Simulation summary

DFT-r2SCAN run on N7Sc6Zr (space group C2/m, No. 12) finished: magnetization M = 0.00 Bohr magnetons per atom
r2SCAN+rVV10 run on ordered In2Te3.5Se1.5 (space group P2/m, No. 10) finished: magnetization M = 0.00 Bohr magnetons per atom
DFT-r2SCAN run on MnV4S8 (space group F-43m) finished: magnetization M = 0.85 Bohr magnetons per atom
r2SCAN+rVV10 run on GeSe3Zn (space group I-42d, No. 122) finished: magnetization M = 0.00 Bohr magnetons per atom
DFT-HSE06 run on GaAl3As4 (space group I-42m) finished: magnetization M = 0.00 Bohr magnetons per atom
DFT-r2SCAN run on O6ScTa3 (space group R-3, No. 148) finished: magnetization M = 0.00 Bohr magnetons per atom
DFT-r2SCAN run on ErHSe (space group P-6m2, No. 187) (remark: 4f moments left out) finished: magnetization M = 0.00 Bohr magnetons per atom
r2SCANh run on BiPbTe4 (space group R-3m, No. 166) finished: magnetization M = 0.00 Bohr magnetons per atom
DFT-r2SCAN run on BBeTa (space group P-6m2, No. 187) finished: magnetization M = 0.00 Bohr magnetons per atom
r2SCAN+rVV10 run on InAl2BiSb2 (space group P3m1) finished: magnetization M = 0.00 Bohr magnetons per atom
DFT-PBEsol run on CoNiSi4 (space group P4/mmm, No. 123) finished: magnetization M = 0.00 Bohr magnetons per atom
r2SCAN+rVV10 run on CdHg2K2S4 (space group Pbcn, No. 60) finished: magnetization M = 0.00 Bohr magnetons per atom
DFT-PBEsol run on AuNaO8Sc2Zn4 (space group R-3m, No. 166) finished: magnetization M = 0.00 Bohr magnetons per atom
DFT-r2SCAN run on CuLiS (space group F-43m, No. 216) finished: magnetization M = 0.00 Bohr magnetons per atom
DFT-r2SCAN run on B3BeC2Tm2 (space group Amm2, No. 38) (remark: 4f moments left out) finished: magnetization M = 0.00 Bohr magnetons per atom
r2SCAN+rVV10 run on Bi4K8Sn (space group Fd-3m, No. 227) finished: magnetization M = 0.00 Bohr magnetons per atom